Computed values

pair of bare Cu(111) and, as its reference, amorphous SiO2 with 4.1 OH/nm², initial uptake of HfCl4 after the inhibitor pyridine (100 Pa; a layer with a one-molecule gap in each cell wherever it stays), at 10 Pa precursor by transition-state theory on optB88-vdW//r²SCAN+rVV10 (no better than guessing on published processes) (remark: r2SCAN+rVV10 missed its lab check on sticking probabilities; first steps on ideal surfaces, not a film's selectivity; one patch of a glass that a learned potential made; the limits are for a further step that takes 1 s or no time; the slab has a lower form; this approach missed its lab check on selectivity; uptake on Cu(111) is rough) => lower estimate of log10 of the relative uptake rate, Cu(111) vs. SiO2, at T = 150 °C -8.1, lower estimate of log10 of the relative uptake rate, Cu(111) vs. SiO2, at T = 250 °C -9.6, lower estimate of log10 of the relative uptake rate, Cu(111) vs. SiO2, at T = 350 °C -10.5, upper bound of log_10(r_Cu(111)/r_SiO2), r = uptake rate, at 150 °C 0.0, upper bound of log_10(r_Cu(111)/r_SiO2), r = uptake rate, at 250 °C 0.0, upper bound of log_10(r_Cu(111)/r_SiO2), r = uptake rate, at 350 °C 0.0